DFT results

According to DFT-PBEsol, ordered Cd0.5Zn0.5Se (space group P-4m2) has a lattice constant a of 4.127 angstrom and a length of lattice vector c of 5.924 angstrom.